Calculated properties

a collision-limit estimate on r2SCAN-D4//PBE0-D3(BJ) predicts that the gas-phase reaction GeCl3(SH) → GeCl3 + SH (remark: not checked against measurements) has a log10 of the upper limit to the high-pressure-limit rate constant (s⁻¹) at 200 °C of -14.4, a log10 of the upper limit to the high-pressure-limit rate constant (s⁻¹) at 300 °C of -8.8 and a log10 of the upper limit to the high-pressure-limit rate constant (s⁻¹) at 400 °C of -4.9. HSE06 predicts that the point defect Gd_In in InAl7N8 (Cm, monoclinic) (atomically ordered alloy) has a 0–0 transition energy for electron capture starting from charge state +1 of 4.17 eV, a reorganization energy for electron capture by the q = +1 defect of 0.73 eV, an average phonon energy for electron capture in charge state +1 of 69 meV, a lower-bound Huang-Rhys factor for capture of an electron by the defect with charge +1 of 10.6, a configuration-coordinate crossing-point barrier for electron capture by the +1 charge state of 4.02 eV and an emission maximum assuming radiative electron capture by a center of charge +1 of 3.44 eV. HSE06 gives the point defect Cr_Si in beta-trisilicon tetranitride (P6_3/m, hexagonal) (charge +1, spin 1/2, about Cs symmetry, nucleus: Cr with 4 N at 1.77 to 1.79 Å, part of the defect and with the most spin) (remark: transition-metal guests' couplings missed their lab check; the orbital term is left out, and may be large) a ⁵³Cr A-tensor principal component of smallest magnitude of -24.7 MHz, a second-strongest principal component of the chromium-53 hyperfine interaction of 38.9 MHz, a ⁵³Cr principal hyperfine coupling constant (largest in magnitude) of 42.4 MHz and a core contribution to the hyperfine constant A_iso(⁵³Cr) of 64.7 MHz. HSE06 on r2SCAN geometries gives an H atom (of a hydroxyl; nearest O at 1.034 and 1.46 Å; its O has Ga at 1.81 Å (which has 4 O), Zn at 1.96 Å (4 O)) at interstitial H (charge +1; as a hydroxyl; nearest metals Ga at 2.2 Å, Zn at 2.3 Å, Zn at 2.4 Å, In at 3.1 Å and Ga at 3.1 Å) in amorphous InGaZnO4 of low density (4.75 g/cm³) (remark: such values missed their lab check, which had only other elements; a learned potential made the glass; includes a lasting rearrangement of the glass) a NQCC C_Q for ²H of 0.126 MHz and a η (EFG) of 0.22. r2SCAN predicts that the H_i-Al_Hf complex in m-hafnium dioxide (total spin moment of 1 μB in the -1 charge state and 0 μB in the -2 charge state, with a metastable structure in the -1 charge state) (remark: one charge is never the lowest (negative U); it has rearranged away from the named sites; such energies were too low in their lab check) has a vertical emission energy for recombination of a conduction band electron with the defect in charge state -1 of 0.67 eV and a vertical photoionization energy for electron emission from charge state -2 of 4.01 eV. r2SCAN predicts that tetragonal (P42/nmc) HfO2 with Nb on 3.12% of the cation sites and N on 1.56% of the anion sites (stress-free, one quasi-random Hf31NbO63N cell) (remark: not checked against measurements; the tetragonal cell is distorted, and is tetragonal only on average) has a pseudocubic lattice parameter, shortest axis of 5.066 Å, an intermediate pseudocubic lattice parameter of 5.087 Å and a longest pseudocubic lattice parameter of 5.214 Å. r2SCAN-D4//ωB97X-D3(BJ) predicts that gaseous WCl4 (name: tungsten tetrachloride) (remark: the singlet is spin-contaminated, so the true gap is probably about twice this) has a S–T gap E_singlet − E_triplet (without ZPVE) of 0.37 eV. B2GP-PLYP-D3(BJ)//ωB97X-D3(BJ) gives the gas-phase ion-pair dissociation e⁻ + Co(O)H → CoO⁺ + H⁻ + e⁻ (remark: not checked against measurements) a thermochemical threshold Eth(0 K) of 10.68 eV. HSE06 on r2SCAN+rVV10 geometries predicts that polar orthorhombic (Pca21) ZrO2 with La on 6.25% of the cation sites and compensating vacancies on 1.56% of the O sites, with the dopants filling adjacent cation planes in turn, normal to the polar phase's b axis (stress-free, Zr30La2O63 cell, uniform polarization reversal with oxygen crossing the cation planes, through Pbcm) has a calculated bandgap (at the transition state) of 4.67 eV. ωB97M-V//ωB97X-D3(BJ) predicts that dissociative ionization of gaseous W(CO)4(PF3) by electron impact to give W(CO)4 + PF3⁺ + 2 e⁻ (remark: not checked against measurements) has a thermochemical threshold Eth(0 K) of 13.17 eV. PBEsol on rescaled r2SCAN geometries (VASP) gives B_C at the ISF on the (111) plane in C (carbon) (Fd-3m, cubic) (defect charge of -1) (remark: not checked against measurements) an E_seg at the site nearest the fault plane, negative for binding of -0.104 eV. r2SCAN ΔSCF predicts that the nearest metal to an H on metal at an O vacancy holding one H (charge -1; with two electrons trapped on metals) in amorphous mixed oxide of indium, gallium and zinc in the atomic proportions 3:1:1 (remark: not checked against measurements; a learned potential made the glass; most sites may ionize in a larger cell; most sites are probably less stable than at charge +1) has a dispersion (1 s.d.) of zinc 2p core-level shifts among the 5 such sites occupied by zinc of 0.47 eV. ωB97X-D3(BJ) predicts that the gas-phase reaction HN(CH3)2 + Si(CH3)(OSiH3)3 → CH4 + Si(OSiH3)3(N(CH3)2) (second reactant: a molecular model of a methyl; surface modeled: a low-k organosilicate) has a S(products) − S(reactants) at 298 K and 1 bar of -17.0 J/(mol K) and a ΔZPE of reaction of -5.1 kJ/mol. r2SCAN gives an O atom (bonded to 2 In, 1 Ga and 1 Zn; 3.17 Å from the defect) at an O vacancy holding one H (charge -1; as H on metal; the missing O was bonded to 1 In, 1 Ga and 2 Zn; nearest metals In at 1.8 Å, Zn at 2.0 Å, Zn at 2.3 Å, Ga at 2.7 Å and Ga at 3.5 Å) in amorphous mixed oxide of indium, gallium and zinc in the atomic proportions 2:1:1 (remark: not checked against measurements; a learned potential made the glass; it may ionize in a larger cell; metals trap two of the electrons, and in HSE06 such forms are almost never as stable as charge +1; without the cell's charged background, about 0.2 eV higher per unit of positive charge; with the core hole its sign may differ) an O 1s BE shift (initial state only) vs. mean O BE of the defect-free film of 0.43 eV and an initial-state ΔBE(O 1s) vs. the same atom without the defect of 0.06 eV. rev-vdW-DF2 predicts that CHCO* → CHC* + O* on Cu(111) (remark: this method missed its lab check) has an ETS − EIS, with the adsorbed reactant as initial state of 2.31 eV. PBEsol on HSE06 geometries gives the F_i-C_Si complex in diamond cubic elemental silicon (charge 0, spin 1/2, about Cs symmetry, nucleus: F with 2 Si at 1.75 to 1.83 Å, part of the defect, 1.83 Å from the atom with the most spin) (remark: this charge is never the stable one; probably depends on the cell's size; rough, as it's sensitive to the k-mesh; in a test radical the isotropic part was over 25% off the all-electron value) an isotropic part of the fluorine-19 hyperfine coupling of 122 MHz and an axial component b of the fluorine-19 hyperfine interaction (A∥ = a_iso + 2b) of 5.30 MHz. RPBE//rev-vdW-DF2 predicts that CH3OH* → CH2OH* + H* on Rh(111) already carrying 7.0 × 10¹⁴ Cl adatoms/cm² (slab area 1.01 × 10⁻¹⁴ cm² per cell) (remark: the reactant is unbound in this method, so this means little) has an ETS − EIS, with the adsorbed reactant as initial state of 1.16 eV. LDA on r2SCAN geometries predicts that the (112) APB in RuAl (ruthenium monoaluminide) (Pm-3m, cubic) (R = 1/2[11-1], after in-plane sliding away from the ideal structure) (remark: the same calculation in r2SCAN missed its lab check) has a planar fault energy of 970 mJ/m². HSE06 gives the H_i-F_O complex in corundum (aluminium oxide) (energetically preferred configuration in each charge state) (remark: the pair may not be bound; not checked against measurements) a relaxation volume in charge state +2 with the Fermi level at the valence band maximum of 7.0 Å3, a relaxation volume at charge +2, Fermi level at the bottom of the conduction band of 23.5 Å3, a gradient of formation energy against tensile biaxial strain, (001) plane, charge +2, p-type limit (EF at VBM) of 63 meV/%, a strain sensitivity of the defect formation energy under [100] uniaxial tensile stress, signed minimum over orientations (q = +2, Fermi level at VBM) of 11 meV/% and a maximum strain derivative of the defect formation energy over orientations, uniaxial tension along [100], charge state +2, Fermi level at the VBM of 29 meV/%. HSE06 on r2SCAN geometries gives an O atom (bonded to 4 In; 3.80 Å from the defect) at interstitial H (charge -1; as H on metal; nearest metals In at 1.8 Å, In at 2.2 Å, In at 2.5 Å, In at 3.0 Å and In at 3.1 Å) in In-Ga-O in the amorphous phase (In:Ga at. ratio 3:1) (remark: such values missed their lab check; a learned potential made the glass; usually not the lowest form at this charge) a ¹⁷O C_Q of -2.06 MHz. r2SCAN with spin–orbit coupling + Boltzmann transport with a constant relaxation time predicts that half-Heusler MgCuBi (F-43m) (r2SCAN structure) (remark: the same calculation in r2SCAN missed its lab check on Hall coefficients for a constant mean free path) has an initial slope dρ_H/dB of the ordinary Hall resistivity at 295 K (negative if electron-like) of -9.56 ×10⁻¹⁰ m³/C. r2SCAN+rVV10//rev-vdW-DF2 gives WAl5(10-11) surface (P6_322, hexagonal) (outer planes as cut: Al/Al/Al/Al at depths of 0.0/0.3/0.6/0.9 Å, number 1 by rising energy of 2 such terminations, which differ deeper down) (remark: not checked against measurements) an E_surf (at mid-range chemical potentials) of 1.80 J/m2. r2SCAN gives the V_Au–N complex in AuAl2 (gold dialuminide) (Fm-3m, cubic) (N coordinated by 4 Al) (remark: not checked against measurements) an Eb of interstitial N to the vacancy (no ZPE, Eb > 0 for attraction) of 2.46 eV and an E_bind(N_i–vacancy) incl. ZPE (attraction positive) of 2.46 eV. r2SCAN ΔSCF predicts that the point defect Au_i in alpha-quartz silicon(IV) oxide (charge +1, atom: O with 2 Si at 1.68 to 1.69 Å and 1 Au at 2.07 Å, 2.1 Å from the defect) (remark: such values missed their lab check) has an O 1s core-electron binding energy shift (ΔCEBE) relative to the pristine lattice of 1.85 eV, an initial-state term of ΔEB(O 1s) (defective minus perfect crystal) of 2.47 eV and a final-state relaxation contribution to the O 1s BE shift from the perfect-lattice value of -0.62 eV.